Calculated properties

| Crystal | Space group | System | observed | Method | Remark | Result |
|---|---|---|---|---|---|---|
| FeCoPtNi | Pmmm, orthorhombic | biaxially strained by +1.6% in the (010) plane, cell otherwise fixed | - | LDA | - | density of states within about 0.2 eV of the Fermi level 0.805 states/eV per atom; mean Fermi velocity 3.416 10⁵ m/s; spin polarisation near the Fermi level -42.11 %; largest spin moment on one atom 2.781 μB |
| PtPdSi | Amm2, orthorhombic | under biaxial strain of +1.6% in the (001) plane | - | LAK | - | density of states within about 0.2 eV of the Fermi level 0.208 states/eV per atom |
| CoAl7 | P2/m, monoclinic | under biaxial strain of +3% in the (001) plane | - | PBEsol | - | density of states within about 0.2 eV of the Fermi level 0.459 states/eV per atom; energy relative to the unstrained cell 11.18 meV/atom; mean in-plane stress, positive in tension 3.813 GPa |
| MoFe | Cmme, orthorhombic | ε = +2% along [100], all other strain components zero | - | PBEsol | - | density of states within about 0.2 eV of the Fermi level 0.760 states/eV per atom; spin polarisation near the Fermi level -2.02 %; largest spin moment on one atom 2.250 μB; energy relative to the unstrained cell 5.443 meV/atom; uniaxial stress, positive in tension 6.824 GPa |
| WCrGe2Si2 | Amm2, orthorhombic | under biaxial strain of +3% in the (001) plane | - | r2SCAN+SOC | doubtful | density of states within about 0.2 eV of the Fermi level 0.116 states/eV per atom |
| ZnSnS2 | P4mm, tetragonal | - | - | LDA | doubtful | density of states within about 0.2 eV of the Fermi level 0.208 states/eV per atom |
| WReSe4 | P-6m2 | at 2 GPa | - | LDA | - | density of states within about 0.2 eV of the Fermi level 0.510 states/eV per atom; largest spin moment on one atom 0.001 μB |
| SnNbS2Se2 | P3m1, trigonal | - | - | PBE+D3(BJ) | - | density of states within about 0.2 eV of the Fermi level 0.527 states/eV per atom |
| η-AuSn4 | Ccce, orthorhombic | under biaxial strain of +0.75% in the (010) plane | - | LDA | - | density of states within about 0.2 eV of the Fermi level 0.465 states/eV per atom |
| PtCdSb3 | I4mm, tetragonal | - | - | PBEsol | - | density of states within about 0.2 eV of the Fermi level 0.508 states/eV per atom |
| PdFe | Pm-3m, cubic | keeping the CoFe lattice | unstrained PdFe (P4/mmm): ordered moment = 2.9 μB (for Fe, neutron diffraction) | LDA | - | density of states within about 0.2 eV of the Fermi level 1.503 states/eV per atom; mean Fermi velocity 3.300 10⁵ m/s; largest spin moment on one atom 2.290 μB |
| ordered Si1.5Ge0.5Pb | F222, orthorhombic | keeping the Si3GeSn2 lattice | - | r2SCAN | - | density of states within about 0.2 eV of the Fermi level 0.385 states/eV per atom |
| SrHfZn2 | P4/mmm, tetragonal | uniaxial strain ε = -1% along [001] | - | PBEsol | - | density of states within about 0.2 eV of the Fermi level 0.626 states/eV per atom; energy relative to the unstrained cell 0.694 meV/atom; uniaxial stress, positive in tension -0.909 GPa |
| PbSiGe2 | R3m, rhombohedral | keeping the SnSiGe2 lattice | - | PBE | - | density of states within about 0.2 eV of the Fermi level 0.134 states/eV per atom |
| TaTi3Si4 | Pmmm, orthorhombic | under biaxial strain of -2.4% in the (100) plane | - | LDA | - | density of states within about 0.2 eV of the Fermi level 0.594 states/eV per atom; energy relative to the unstrained cell 11.76 meV/atom; mean in-plane stress, positive in tension -5.376 GPa |
| CdSnHg2Se4 | Pmmm, orthorhombic | under biaxial strain of -3% in the (001) plane | - | vdW-DF-cx | doubtful: the k-mesh, or the interpolation on it, may be too coarse | density of states within about 0.2 eV of the Fermi level 0.188 states/eV per atom |
| TaNb2CN2 | P-6m2 | +4.5% biaxial strain in the (0001) plane, other dimensions held | - | PW91 | - | density of states within about 0.2 eV of the Fermi level 0.451 states/eV per atom |
| PdBi2 | P31m, trigonal | - | - | PBE | - | density of states within about 0.2 eV of the Fermi level 0.431 states/eV per atom |
| CuHg3 | I4/mmm, tetragonal | - | - | PBE | - | density of states within about 0.2 eV of the Fermi level 0.323 states/eV per atom; mean Fermi velocity 10.20 10⁵ m/s |
| NaAg4Bi2 | R-3m, rhombohedral | - | - | PBE+SOC | - | density of states within about 0.2 eV of the Fermi level 0.288 states/eV per atom |
| V2Te3 | R-3, rhombohedral | - | - | PBE | - | density of states within about 0.2 eV of the Fermi level 1.008 states/eV per atom; spin polarisation near the Fermi level 89.27 %; largest spin moment on one atom 2.025 μB |
| NbSe2 | - | 2D slab | - | LDA | - | density of states within about 0.2 eV of the Fermi level 0.698 states/eV per atom |
| HfSnPtSe6 | P3m1, trigonal | keeping the HfTiPtSe6 lattice | - | PBE | - | density of states within about 0.2 eV of the Fermi level 0.128 states/eV per atom |
| ordered Cd1.5Zn1.5Ga | Amm2, orthorhombic | - | - | PBE | doubtful | density of states within about 0.2 eV of the Fermi level 0.280 states/eV per atom |